First-principles data

crystal  symmetry  case  method  remark  near-Fermi-level density of states (DOS, window half-width ≈ 0.2 eV) [states/eV per atom]
intermetallic Mn2Ir  C2/m, no. 12  under 3 GPa pressure  BEEF-vdW  -  1.019
BaCa2Zn2CdSn  R3m, no. 160  -  optB88-vdW  -  0.657
Hf5Se3S  Cm  on the lattice of Ti5Se3S  DFT-r2SCAN  -  0.452
AuCuIn2Sb4  P3m1  -  DFT-PBEsol  doubtful  0.446